First-principles data

At the r²SCAN level, tetragonal Hf4RhCd (P4/mmm, #123) shows an E_form of -0.4 eV per atom. According to LAK, tetragonal Mg2ZnO3 (P42/mmc, #131) has a calculated band gap E_g of 2.4 eV. According to HSE06+BSE, cubic KBa2ReO6 (Fm-3m, #225) has a binding energy of the first direct exciton of 1.442 eV and a lowest dipole-allowed exciton energy of 2.381 eV. According to r²SCAN, tetragonal V3Cu2 (I4/mmm, #139) (under 6 GPa) (remark: without LO-TO splitting) has an ω_max(Γ) of 330 cm⁻¹.